First-principles data

amorphous InGaZnO4, Zn atom (bonded to 4 O; 2.31 Å from the defect) at interstitial H (charge -1; as a hydroxyl; nearest metals Zn at 2.3 Å, Ga at 2.3 Å, Ga at 2.5 Å, Ga at 2.6 Å and Zn at 2.9 Å) | HSE06 on r2SCAN geometries (remark: such values missed their lab check; a learned potential made the glass; it may ionize in a larger cell; metals trap two of the electrons, and in HSE06 such forms are almost never as stable as charge +1) | quadrupole coupling C_Q of ⁶⁷Zn -15.9 MHz
amorphous 3:1:2 indium-gallium-zinc oxide, In atom (bonded to 6 O; 3.68 Å from the defect) at an O vacancy (charge +2; the missing O was bonded to 1 In, 2 Ga and 1 Zn; nearest metals Zn at 2.0 Å, In at 2.1 Å, Ga at 2.2 Å, Ga at 2.3 Å and In at 3.7 Å) | r2SCAN meta-GGA (remark: not checked against measurements; a learned potential made the glass; includes a lasting rearrangement of the glass; without the cell's charged background, about 0.2 eV higher per unit of positive charge; with the core hole its sign may differ) | initial-state In 1s binding-energy shift (relative to its element's mean in the defect-free film) 0.13 eV | initial-state In 1s binding-energy shift (relative to the same atom without the defect) 0.38 eV